Compound & System & Theory & Remark & Result \\
\hline
β-Si₃N₄(101̄0) surface with 4.5 NH₂ groups and 4.5 NH groups per nm² & etch step (*N)3Si(NH2) + HF(g) + H2O(g) → (*N)3SiF + H2O(g) + NH3(g) (HF replacing NH2, with H2O as the proton's relay), cell area 1.32 nm² & r²SCAN+rVV10 & this method missed its lab check on barriers & relative TS energy (separated reactants = 0) -0.95 eV; backward barrier from the surface-bound products 1.10 eV \\
amorphous ZrSiO4 & reaction Si-O + NH3 → Si-NH2 + H-O of one molecule with one Si-O bond, at one 1.64 Å bond picked for a low transition state, with the attacked Si bonded to 4 O, and the leaving O to 1 Si and 2 Zr at angles of 100° and 137° to the bond & PBE0-D3(BJ) on r²SCAN+rVV10 geometries & barely checked against measurements; a learned potential made the glass; other bonds change too; probably about 0.2 eV too low, to judge by coupled cluster on molecules; the search is unsure in glasses with a metal & TS energy (relative to the isolated molecule and bare glass) 0.23 eV \\
amorphous Al3O3N & reaction Al-O + NH3 → Al-NH2 + H-O of one molecule with one Al-O bond, at one 1.98 Å bond picked for a low transition state, with the attacked Al bonded to 4 O and 1 N, and the leaving O to 3 Al at angles of 89° and 138° to the bond & PBE0-D3(BJ) on r²SCAN+rVV10 geometries & barely checked against measurements; a learned potential made the glass; other bonds change too; probably about 0.2 eV too low, to judge by coupled cluster on molecules; the search is unsure in glasses with a metal; the attacked bond doesn't fully break; a higher saddle may lie on the way & TS energy (relative to the isolated molecule and bare glass) 0.79 eV \\
Si(100)-(2×1), with one F on each dimer atom & etch step Cl(g) → Cl (on its neighbour Si), with none of the surface's bonds parted (the first reaction of Cl• near the Si-Si back bond of (*Si)2SiF2; once the site has reacted with 1 F2), 1.18 nm² cell & r²SCAN+rVV10 & this method missed its lab check on barriers; a barrierless path may exist; a lower path may exist; another bond may react more easily; its electronic state is in doubt; semilocal DFT tends to lower or remove radicals' barriers; the etchant has already bound at the start; the path was followed in a higher electronic state; the saddle may be that of another motion; without the halogen atom's spin-orbit coupling & transition-state energy vs. reactants at infinite separation -1.34 eV \\
As₂Se₃ in non-crystalline form & reaction Se-Se + H2O → Se-OH + H-Se of one molecule with one Se-Se bond, at one 2.46 Å bond picked for a low transition state, with the attacked Se bonded to 1 As and 1 Se, and the leaving Se to 1 As and 1 Se at an angle of 80° to the bond & r²SCAN on r²SCAN+rVV10 geometries & barely checked against measurements; a learned potential made the glass; probably about 0.2 eV too low, to judge by coupled cluster on molecules & TS energy (relative to the isolated molecule and bare glass) 1.34 eV; barrier to reaction from the molecule's energetically most favourable state beside the bond 1.37 eV \\
SiO₂ glass with six Si atoms per OH group (represented by Si₃₆O₇₅H₆) & reaction Si-O + HBr → Si-Br + H-O of one molecule with one Si-O bond, attack on Si bonded to 4 O, cleaving one 1.61 Å bond to O that bridges 2 Si at 141°, site chosen for low product energy & rev-vdW-DF2 on r²SCAN+rVV10 geometries & barely checked against measurements; the glass is a bond-switching model; probably about 0.2 eV too low, to judge by coupled cluster on molecules & TS energy (relative to the isolated molecule and bare glass) 1.07 eV; barrier to reaction from the molecule's energetically most favourable state beside the bond 1.11 eV \\
amorphous MgSiO3 & reaction Mg-O + H2 → Mg-H + H-O of one molecule with one Mg-O bond, at one 2.02 Å bond picked for a low product, with the attacked Mg bonded to 5 O, and the leaving O to 1 Si and 2 Mg at angles of 91° and 137° to the bond & rev-vdW-DF2 on r²SCAN+rVV10 geometries & barely checked against measurements; a learned potential made the glass; other bonds change too; probably about 0.2 eV too low, to judge by coupled cluster on molecules; the search is unsure in glasses with a metal; counted from a lower form of the glass & TS energy (relative to the isolated molecule and bare glass) 2.13 eV \\
a-SiC:H with 42 at.% H (modeled as Si₄₀C₄₄H₆₀) & reaction Si-Si + H2S → Si-SH + H-Si of one molecule with one Si-Si bond, minimum encountered when sampling such bonds & rev-vdW-DF2 on r²SCAN+rVV10 geometries & barely checked against measurements; the glass is a bond-switching model; probably about 0.2 eV too low, to judge by coupled cluster on molecules & TS energy (relative to the isolated molecule and bare glass) 0.89 eV \\
amorphous TiSi2O6 & reaction Si-O + NH3 → Si-NH2 + H-O of one molecule with one Si-O bond, at one 1.66 Å bond picked for a low transition state, with the attacked Si bonded to 4 O, and the leaving O to 1 Si and 1 Ti at an angle of 142° to the bond & PBE0-D3(BJ) on r²SCAN+rVV10 geometries & barely checked against measurements; a learned potential made the glass; other bonds change too; probably about 0.2 eV too low, to judge by coupled cluster on molecules; the search is unsure in glasses with a metal; the highest of 2 saddles; counted from a lower form of the glass & TS energy (relative to the isolated molecule and bare glass) -0.07 eV \\
fluorinated bixbyite In2O3(111), with 3.4 F per nm² & ligand transfer F* + SnCl4 → Cl* + SnFCl3, which hands Cl to a top In atom (originally bonded to 3 O and 3 F), 1.78 nm² cell & HSE06-D3(BJ)//r²SCAN+rVV10 & r2SCAN+rVV10 missed its lab check on barriers; a higher saddle may lie on the way; the barrier may be largely the molecule's release from another site & transition-state energy vs. reactants at infinite separation -0.77 eV; backward barrier from the adsorbed product state 0.81 eV \\
amorphous Si-O-C network in which 9% of the atoms are C and none are H (model stoichiometry Si₄₂C₁₀O₆₄) & reaction Si-O + HBr → Si-Br + H-O of one molecule with one Si-O bond, single typical site: bond length 1.63 Å, Si under attack with 4 O neighbors, departing O with 2 Si neighbors and a bond angle of 134° & rev-vdW-DF2 on r²SCAN+rVV10 geometries & barely checked against measurements; the glass is a bond-switching model; probably about 0.2 eV too low, to judge by coupled cluster on molecules; the attacked bond doesn't fully break & TS energy (relative to the isolated molecule and bare glass) 1.90 eV; barrier to reaction from the molecule's energetically most favourable state beside the bond 2.27 eV \\
amorphous Na2Si2O5 & reaction Na-O + H2 → Na-H + H-O of one molecule with one Na-O bond, at one 2.24 Å bond picked as typical, with the attacked Na bonded to 5 O, and the leaving O to 1 Si and 3 Na at angles of 86°, 116° and 120° to the bond & rev-vdW-DF2 on r²SCAN+rVV10 geometries & barely checked against measurements; a learned potential made the glass; other bonds change too; probably about 0.2 eV too low, to judge by coupled cluster on molecules; the search is unsure in glasses with a metal; the attacked bond doesn't fully break; includes a lasting rearrangement of the glass & TS energy (relative to the isolated molecule and bare glass) 1.77 eV \\
amorphous Nb2O5 & reaction Nb-O + HF → Nb-F + H-O of one molecule with one Nb-O bond, at one 2 Å bond picked as typical, with the attacked Nb bonded to 6 O, and the leaving O to 2 Nb at an angle of 163° to the bond & r²SCAN on r²SCAN+rVV10 geometries & barely checked against measurements; a learned potential made the glass; other bonds change too; probably about 0.2 eV too low, to judge by coupled cluster on molecules; the search is unsure in glasses with a metal; the attacked bond doesn't fully break & TS energy (relative to the isolated molecule and bare glass) 0.40 eV \\
amorphous Si₄₆N₃₂C₂₆H₂₈ (SiCN:H, [H] = 21 at.%) & reaction Si-C + H2 → Si-H + H-C of one molecule with one Si-C bond, for one 2.09 Å Si–C bond selected for low transition-state energy, attacked Si coordinated by 2 N and 2 C, leaving C by 1 H and 3 Si, at 101°, 111° and 129° to the breaking bond & rev-vdW-DF2 on r²SCAN+rVV10 geometries & barely checked against measurements; the glass is a bond-switching model; other bonds change too; this glass's gap and easiest reactions may be those of defects; probably about 0.2 eV too low, to judge by coupled cluster on molecules & TS energy (relative to the isolated molecule and bare glass) 1.68 eV; barrier to reaction from the molecule's energetically most favourable state beside the bond 0.89 eV \\
silicon-rich amorphous SiN:H containing 13 at.% hydrogen (modeled as Si₅₂N₅₆H₁₆) & reaction Si-H + NH3 → Si-NH2 + H2 of one molecule with one Si-H bond, at one 1.49 Å Si–H bond selected for a low transition-state energy, attacked Si coordinated by 2 H and 2 N, leaving H by 1 Si & r²SCAN+rVV10 & barely checked against measurements; the glass is a bond-switching model; other bonds change too; probably about 0.2 eV too low, to judge by coupled cluster on molecules & TS energy (relative to the isolated molecule and bare glass) 0.73 eV; barrier to reaction from the molecule's energetically most favourable state beside the bond 1.00 eV \\
α-cristobalite SiO₂(101) with an F coverage of 4.9 nm⁻² & etch step (*O)SiF3 + Cl(g) → *O• + SiClF3(g) (Cl• breaking the last Si-O back bond, from the Si side; once the site has reacted with 2 HF), 1.63 nm² supercell & HSE06-D3(BJ)//r²SCAN+rVV10 with a ωB97M-V cluster correction & r2SCAN+rVV10 missed its lab check on barriers; semilocal DFT tends to lower or remove radicals' barriers; without the halogen atom's spin-orbit coupling & transition-state energy vs. reactants at infinite separation 1.59 eV \\
La₂Si₂O₇ in non-crystalline form & reaction La-O + H2 → La-H + H-O of one molecule with one La-O bond, one representative bond of length 2.53 Å between the attacked La (bound to 8 O) and the departing O (bound to 4 La, at 93°, 103° and 111° to the bond) & r²SCAN+rVV10 & barely checked against measurements; a learned potential made the glass; other bonds change too; probably about 0.2 eV too low, to judge by coupled cluster on molecules; the search is unsure in glasses with a metal; counted from a lower form of the glass & TS energy (relative to the isolated molecule and bare glass) 2.06 eV \\
amorphous CaMgSi2O6 & reaction Si-O + HF → Si-F + H-O of one molecule with one Si-O bond, lowest found in a search over such bonds & r²SCAN on r²SCAN+rVV10 geometries & barely checked against measurements; a learned potential made the glass; probably about 0.2 eV too low, to judge by coupled cluster on molecules; the search is unsure in glasses with a metal; the molecule may have easier ways to react; the attacked bond doesn't fully break & TS energy (relative to the isolated molecule and bare glass) -0.29 eV \\
amorphous Ga2O3 & reaction Ga-O + H2 → Ga-H + H-O of one molecule with one Ga-O bond, at one 1.92 Å bond picked as typical, with the attacked Ga bonded to 5 O, and the leaving O to 3 Ga at angles of 113° and 115° to the bond & r²SCAN+rVV10 & barely checked against measurements; a learned potential made the glass; probably about 0.2 eV too low, to judge by coupled cluster on molecules; the search is unsure in glasses with a metal; reducing the cations instead may be far more favourable; a higher saddle may lie on the way & TS energy (relative to the isolated molecule and bare glass) 2.15 eV; barrier to reaction from the molecule's energetically most favourable state beside the bond 1.53 eV \\
amorphous SiBCN with 8 at.% H (Si₂₈B₂₄N₅₄C₈H₁₀ model) & reaction Si-N + CH3OH → Si-OCH3 + H-N of one molecule with one Si-N bond, for one representative 1.79 Å Si–N bond, attacked Si coordinated by 4 N, leaving N by 3 Si, at 114° and 132° to the breaking bond & PBE0-D3(BJ) on r²SCAN+rVV10 geometries & barely checked against measurements; the glass is a bond-switching model; other bonds change too; this glass's gap and easiest reactions may be those of defects; probably about 0.2 eV too low, to judge by coupled cluster on molecules; the attacked bond doesn't fully break & TS energy (relative to the isolated molecule and bare glass) 2.72 eV; barrier to reaction from the molecule's energetically most favourable state beside the bond 3.39 eV \\
Ge(110) with a single hydrogen atom chemisorbed on each first-layer germanium atom & etch step (*Ge)(*GeH)2Ge• + PF5(g) → (*Ge)(*GeH)2GeF + PF4(g) (the dangling bond taking F from PF5), cell area 1.36 nm² & RPBE//r²SCAN+rVV10 & r2SCAN+rVV10 missed its lab check on barriers; semilocal DFT tends to lower or remove radicals' barriers & relative TS energy (separated reactants = 0) 1.00 eV; backward barrier from the surface-bound products 0.46 eV \\
amorphous SiOₓ with x = 1.5 (modelled as Si44O66) & reaction Si-Si + HCl → Si-Cl + H-Si of one molecule with one Si-Si bond, at one 2.42 Å bond picked for a low product, with the attacked Si bonded to 2 O and 2 Si, and the leaving Si to 2 O and 2 Si at angles of 102°, 111° and 117° to the bond & r²SCAN+rVV10 & barely checked against measurements; the glass is a bond-switching model; other bonds change too; probably about 0.2 eV too low, to judge by coupled cluster on molecules; the highest of 3 saddles & TS energy (relative to the isolated molecule and bare glass) 1.45 eV; barrier to reaction from the molecule's energetically most favourable state beside the bond 1.68 eV \\
Si₄O₅N₂ in non-crystalline form & reaction Si-O + HCl → Si-Cl + H-O of one molecule with one Si-O bond, single typical site: bond length 1.61 Å, Si under attack with 2 O and 2 N neighbors, departing O with 2 Si neighbors and a bond angle of 167° & rev-vdW-DF2 on r²SCAN+rVV10 geometries & barely checked against measurements; a learned potential made the glass; probably about 0.2 eV too low, to judge by coupled cluster on molecules; the highest of 2 saddles; a higher saddle may lie on the way & TS energy (relative to the isolated molecule and bare glass) 1.47 eV; barrier to reaction from the molecule's energetically most favourable state beside the bond 0.90 eV \\
Si₃₀B₈O₇₂ glass (a borosilicate with cation ratio B:Si = 4:15) & reaction Si-O + HCl → Si-Cl + H-O of one molecule with one Si-O bond, averaged over 3 representative bonds & rev-vdW-DF2 on r²SCAN+rVV10 geometries & barely checked against measurements; the glass is a bond-switching model; probably about 0.2 eV too low, to judge by coupled cluster on molecules & TS energy (relative to the isolated molecule and bare glass) 1.49 eV; barrier to reaction from the molecule's energetically most favourable state beside the bond 1.53 eV \\